DFT results

Cl3H4NSn (R3, rhombohedral) (at 4.5 GPa) was studied in HSE06+D3, where its change in volume equals -18.67 %. CuPbRh2 (Fm-3m, cubic) was studied in PET-MAD-S 1.6 (machine-learned potential), where its volume equals 15.3 Å³ per atom. Within rMGGAC, SrPbTe2 (R-3m) is found to have a theoretical smallest direct gap of 2.375 eV. Within HISS+SOC, BaN2Pb2 (P-3m1, trigonal) is found to have a volume of 22.1 Å³ per atom. NaYOsH6 (F-43m) (at 8 GPa) was studied in LDA, where its theoretical smallest direct gap equals 2.887 eV. Within PBEsol, Hf3CO2 (Immm) is found to have a density of states within about 0.2 eV of the Fermi level of 0.318 states/eV per atom. Cu2SnSTeSe (P21) was studied in vdW-DF-cx (remark: doubtful: it includes the strain energy of another functional's geometry), where its formation energy equals -0.21 eV per atom. As5B2Ga2In (R3m, rhombohedral) was studied in HISS+SOC, where its theoretical band gap equals 0.43 eV.